Calculated properties

At the r2SCAN level, an O atom (bonded to 1 In and 2 Ga; 2.95 Å from the defect) at an O vacancy holding one H (charge +1; as H on metal; the missing O was bonded to 1 Ga and 2 Zn; nearest metals Ga at 1.9 Å, Zn at 1.9 Å, Zn at 2.5 Å, Ga at 3.3 Å and Zn at 3.4 Å) in amorphous oxide with a metal composition of In:Ga:Zn = 1:1:2 (remark: such values missed their lab check; a learned potential made the glass) shows an oxygen-17 quadrupolar coupling C_Q of 5.93 MHz and a η (EFG) of 0.20. At the HSE06 on r2SCAN geometries level, an O atom (neighbours Zn at 2.02 Å (which has 3 O), Zn at 2.11 Å (4 O), In at 2.20 Å (5 O), In at 2.22 Å (5 O); 3.0 Å from the defect) at an O vacancy holding one H (charge +1; as H on metal; the missing O was bonded to 4 Zn; nearest metals Zn at 1.9 Å, Zn at 2.0 Å, Zn at 2.2 Å, Zn at 2.3 Å and Zn at 2.7 Å) in a-In-Zn-O (cation ratio In:Zn = 1:5) (remark: such values missed their lab check; a learned potential made the glass) shows an oxygen-17 quadrupolar coupling C_Q of 2.88 MHz and a η (EFG) of 0.41. At the LAK on r2SCAN geometries level, an O atom (bonded to 3 In; 3.95 Å from the defect) at interstitial H (charge -1; as H on metal; nearest metals In at 1.9 Å, In at 2.0 Å, In at 2.8 Å, In at 3.0 Å and In at 3.3 Å) in amorphous In2O3 (remark: such values missed their lab check; a learned potential made the glass; usually not the lowest form at this charge) shows an oxygen-17 quadrupolar coupling C_Q of 4.16 MHz. At the r2SCAN with semicore states level, an O atom (bonded to 1 Ga and 2 Zn at 1.82 to 1.96 Å) in amorphous Ga-Zn oxide (Ga:Zn = 1:2) (defect-free, quenched sample 4) (remark: such values missed their lab check; a learned potential made the glass) shows an oxygen-17 quadrupolar coupling C_Q of 4.86 MHz. According to HSE06 on r2SCAN geometries, an O atom (neighbours Ga at 1.88 Å (which has 4 O), Ga at 1.88 Å (4 O), Ga at 1.94 Å (4 O); 2.22 Å from the defect) at an O vacancy (charge +2; the missing O was bonded to 2 In and 2 Ga; nearest metals Ga at 1.7 Å, Ga at 2.2 Å, In at 2.5 Å, In at 2.9 Å and Ga at 3.1 Å) in a-In-Ga-O (cation ratio In:Ga = 1:5) (remark: such values missed their lab check; a learned potential made the glass; includes a lasting rearrangement of the glass) has an oxygen-17 quadrupolar coupling C_Q of 5.80 MHz and a η (EFG) of 0.50. According to LAK on r2SCAN geometries, an O atom (bonded to 2 In and 1 Ga; 3.00 Å from the defect) at an O vacancy holding two H (charge 0; as two H on metals; the missing O was bonded to 2 In and 2 Ga; nearest metals Ga at 2.2 Å, In at 2.3 Å, In at 2.4 Å, Ga at 2.5 Å and In at 3.4 Å) in amorphous oxide with a metal composition of In:Ga:Zn = 2:3:1 (remark: such values missed their lab check; a learned potential made the glass) has an oxygen-17 quadrupolar coupling C_Q of 6.04 MHz. At the LAK on r2SCAN geometries level, an O atom (bonded to 1 In and 3 Zn; 3.00 Å from the defect) at an O vacancy (charge +2; the missing O was bonded to 2 In and 2 Zn; nearest metals Zn at 2.2 Å, Zn at 2.7 Å, In at 2.8 Å, In at 3.0 Å and Zn at 3.1 Å) in a-In-Zn-O (cation ratio In:Zn = 1:2) (remark: such values missed their lab check; a learned potential made the glass) shows an oxygen-17 quadrupolar coupling C_Q of -3.29 MHz. At the HSE06 on r2SCAN geometries level, an O atom (bonded to 2 In, 1 Ga and 1 Zn; 3.66 Å from the defect) at an O vacancy holding one H (charge -1; as H on metal; the missing O was bonded to 3 In and 1 Zn; nearest metals In at 2.1 Å, In at 2.1 Å, In at 2.4 Å, Zn at 2.4 Å and Zn at 3.0 Å) in glassy InGaZnO4 (remark: such values missed their lab check; a learned potential made the glass; it may ionize in a larger cell; metals trap two of the electrons, and in HSE06 such forms are almost never as stable as charge +1) shows an oxygen-17 quadrupolar coupling C_Q of -3.78 MHz. According to LAK on r2SCAN geometries, an O atom (bonded to 4 Zn; 2.82 Å from the defect) at interstitial H (charge -1; as a hydroxyl; nearest metals Zn at 2.3 Å, Zn at 2.4 Å, Zn at 2.4 Å, In at 2.7 Å and Zn at 2.8 Å) in a-In-Zn-O (cation ratio In:Zn = 1:3) (remark: such values missed their lab check; a learned potential made the glass; it may ionize in a larger cell; metals trap two of the electrons, and in HSE06 such forms are almost never as stable as charge +1; includes a lasting rearrangement of the glass) has an oxygen-17 quadrupolar coupling C_Q of 1.10 MHz. At the HSE06 on r2SCAN geometries level, an O atom (bonded to 2 Ga and 1 Zn; 2.54 Å from the defect) at interstitial H (charge -1; as H on metal; nearest metals Ga at 1.7 Å, Ga at 1.8 Å, Ga at 2.7 Å, Ga at 2.9 Å and Zn at 3.2 Å) in amorphous oxide with a metal composition of In:Ga:Zn = 1:4:1 (remark: such values missed their lab check; a learned potential made the glass; usually not the lowest form at this charge) shows an oxygen-17 quadrupolar coupling C_Q of 5.55 MHz. At the r2SCAN level, an O atom (bonded to 2 Ga; to 2 Ga and 1 Zn without the defect; 1.47 Å from the defect) at interstitial H (charge +1; as a hydroxyl; nearest metals Ga at 2.3 Å, Zn at 2.3 Å, Ga at 2.7 Å, Ga at 3.0 Å and Ga at 3.6 Å) in a-Ga-Zn-O (cation ratio Ga:Zn = 5:1) (remark: such values missed their lab check; a learned potential made the glass; the sign means little, as η is near 1) shows an oxygen-17 quadrupolar coupling C_Q of -5.45 MHz and a η (EFG) of 0.96. According to HSE06 on r2SCAN geometries, an O atom (bonded to 4 In; 3.57 Å from the defect) at interstitial H (charge -1; as H on metal; nearest metals In at 1.8 Å, Ga at 2.1 Å, In at 2.7 Å, In at 2.9 Å and In at 3.3 Å) in a-In-Ga-O (cation ratio In:Ga = 3:1) (remark: such values missed their lab check; a learned potential made the glass; usually not the lowest form at this charge; the sign means little, as η is near 1) has an oxygen-17 quadrupolar coupling C_Q of 2.60 MHz. At the LAK on r2SCAN geometries level, an O atom (bonded to 1 Ga and 2 Zn; 3.40 Å from the defect) at interstitial H (charge +1; as a hydroxyl; nearest metals Ga at 2.4 Å, Zn at 2.6 Å, Zn at 2.9 Å, Ga at 3.2 Å and Zn at 3.2 Å) in a-Ga-Zn-O (cation ratio Ga:Zn = 1:1) (remark: such values missed their lab check; a learned potential made the glass; includes a lasting rearrangement of the glass) shows an oxygen-17 quadrupolar coupling C_Q of 4.21 MHz. At the LAK on r2SCAN geometries level, an O atom (bonded to 3 In and 1 Ga; 2.71 Å from the defect) at an O vacancy holding two H (charge 0; as two H on metals; the missing O was bonded to 3 In and 1 Ga; nearest metals Ga at 1.8 Å, In at 2.3 Å, In at 2.4 Å, In at 2.5 Å and In at 3.6 Å) in amorphous oxide with a metal composition of In:Ga:Zn = 10:1:1 (remark: such values missed their lab check; a learned potential made the glass; includes a lasting rearrangement of the glass) shows an oxygen-17 quadrupolar coupling C_Q of -2.54 MHz. According to HSE06 on r2SCAN geometries, an O atom (bonded to 1 In and 3 Zn; to 2 In and 2 Zn without the defect; 3.23 Å from the defect) at interstitial H (charge -1; as H on metal; nearest metals Zn at 1.7 Å, In at 1.9 Å, Zn at 2.8 Å, Zn at 3.0 Å and Zn at 3.4 Å) in amorphous In-Zn oxide (In:Zn = 2:1) (remark: such values missed their lab check; a learned potential made the glass; usually not the lowest form at this charge; includes a lasting rearrangement of the glass; the sign means little, as η is near 1) has an oxygen-17 quadrupolar coupling C_Q of 1.99 MHz. According to HSE06 on r2SCAN geometries, an O atom (bonded to 1 Ga and 2 Zn; 3.10 Å from the defect) at an O vacancy (charge 0; the missing O was bonded to 1 In, 1 Ga and 2 Zn; nearest metals Ga at 1.6 Å, Zn at 1.7 Å, In at 2.1 Å, Zn at 2.6 Å and Ga at 3.3 Å) in amorphous In-Ga-Zn oxide (In:Ga:Zn = 1:1:4) (remark: such values missed their lab check; a learned potential made the glass) has an oxygen-17 quadrupolar coupling C_Q of 5.62 MHz. At the HSE06 on r2SCAN geometries level, an O atom (bonded to 4 In; 3.57 Å from the defect) at an O vacancy (charge 0; the missing O was bonded to 4 In; nearest metals In at 1.9 Å, In at 2.3 Å, In at 2.6 Å, In at 2.6 Å and In at 2.8 Å) in amorphous In-Ga-Zn oxide (In:Ga:Zn = 3:1:1) (remark: such values missed their lab check; a learned potential made the glass; it may ionize in a larger cell) shows an oxygen-17 quadrupolar coupling C_Q of -1.71 MHz. At the HSE06 on r2SCAN geometries level, an O atom (bonded to 1 In, 1 Ga and 1 Zn; 3.60 Å from the defect) at an O vacancy (charge 0; the missing O was bonded to 1 In, 1 Ga and 2 Zn; nearest metals In at 1.6 Å, Ga at 1.9 Å, Zn at 2.1 Å, Zn at 2.1 Å and Zn at 3.5 Å) in amorphous oxide with a metal composition of In:Ga:Zn = 1:3:6 (remark: such values missed their lab check; a learned potential made the glass) shows an oxygen-17 quadrupolar coupling C_Q of 3.80 MHz. At the r2SCAN with semicore states level, an O atom (bonded to 4 In at 2.08 to 2.30 Å) in a-In-Zn-O (cation ratio In:Zn = 5:1) (sample 4, generated by quenching, no defect introduced) (remark: such values missed their lab check; a learned potential made the glass) shows an oxygen-17 quadrupolar coupling C_Q of -2.53 MHz. At the LAK on r2SCAN geometries level, an O atom (bonded to 2 In and 1 Ga; 2.90 Å from the defect) at interstitial H (charge -1; as a hydroxyl; nearest metals Zn at 2.4 Å, Zn at 2.5 Å, In at 2.7 Å, In at 2.9 Å and In at 3.0 Å) in amorphous oxide with a metal composition of In:Ga:Zn = 2:1:2 (remark: such values missed their lab check; a learned potential made the glass; it may ionize in a larger cell; metals trap two of the electrons, and in HSE06 such forms are almost never as stable as charge +1; includes a lasting rearrangement of the glass) shows an oxygen-17 quadrupolar coupling C_Q of 5.54 MHz. According to HSE06 on r2SCAN geometries, an O atom (bonded to 2 In and 2 Zn; 3.52 Å from the defect) at an O vacancy holding two H (charge +2; as one H on metal and a hydroxyl; the missing O was bonded to 4 In; nearest metals In at 2.1 Å, In at 2.3 Å, In at 2.3 Å, In at 2.6 Å and Ga at 3.5 Å) in amorphous oxide with a metal composition of In:Ga:Zn = 3:1:2 (remark: such values missed their lab check; a learned potential made the glass) has an oxygen-17 quadrupolar coupling C_Q of 1.45 MHz. At the HSE06 on r2SCAN geometries level, an O atom (bonded to 1 In and 2 Ga; 3.78 Å from the defect) at an O vacancy with two H 2.2 and 4.7 Å away (charge +2; as one H on metal and a hydroxyl; the missing O was bonded to 2 In, 1 Ga and 1 Zn; the metals nearest to the vacant site are Zn at 2.0 Å, Ga at 2.1 Å, In at 2.5 Å, In at 2.9 Å and Ga at 3.2 Å) in amorphous oxide with a metal composition of In:Ga:Zn = 1:2:1 (remark: such values missed their lab check; a learned potential made the glass) shows an oxygen-17 quadrupolar coupling C_Q of 5.77 MHz. According to r2SCAN, an O atom (bonded to 1 Ga and 2 Zn; 3.74 Å from the defect) at an O vacancy (charge 0; the missing O was bonded to 2 Ga and 1 Zn; nearest metals Ga at 1.5 Å, Ga at 1.6 Å, Zn at 1.6 Å, Zn at 3.7 Å and Ga at 3.8 Å) in amorphous Ga-Zn oxide (Ga:Zn = 2:1) (remark: such values missed their lab check; a learned potential made the glass) has an oxygen-17 quadrupolar coupling C_Q of 6.47 MHz and a η (EFG) of 0.56. At the r2SCAN level, an O atom (bonded to 3 Ga; to 2 Ga without the defect; 3.78 Å from the defect) at an O vacancy (charge +2; the missing O was bonded to 3 Ga; nearest metals Ga at 2.3 Å, Ga at 2.3 Å, Ga at 2.5 Å, Ga at 3.1 Å and Ga at 3.1 Å) in glassy Ga2O3 (remark: such values missed their lab check; a learned potential made the glass) shows an oxygen-17 quadrupolar coupling C_Q of 5.12 MHz and a η (EFG) of 0.86.